Simulation summary

a free-standing (110) film of 8 cation layers cut from monoclinic (P21/c) ZrO2, with 4 H2O taken up on each face per 39 Å² cell by one-shot HSE06 on r2SCAN+rVV10 orbitals and geometries (remark: not checked against measurements) → total energy referenced to the bulk monoclinic (P21/c) crystal and isolated H2O molecules at T = 0 K -136.0 meV per cation
freestanding HfO2 membrane with (100) faces and 6 cation layers, derived from the monoclinic P21/c polymorph, with 4 H2O taken up on each face per 27 Å² cell by PBEsol on r2SCAN+rVV10 geometries (remark: not checked against measurements) → total energy referenced to the bulk monoclinic (P21/c) crystal and isolated H2O molecules at T = 0 K -286.6 meV per cation
a free-standing (211) film of 5 cation layers cut from antipolar orthorhombic (Pbca) Hf0.5Zr0.5O2, indexed on a 10.0 × 5.2 × 5.1 Å cell, Hf and Zr in alternate planes, with 4 H2O taken up on each face per 90 Å² cell by one-shot HSE06 on r2SCAN+rVV10 orbitals and geometries (remark: not checked against measurements) → total energy referenced to the bulk monoclinic (P21/c) crystal and isolated H2O molecules at T = 0 K 156.7 meV per cation, parent-crystal ΔE vs. bulk monoclinic (P21/c) 54.8 meV per cation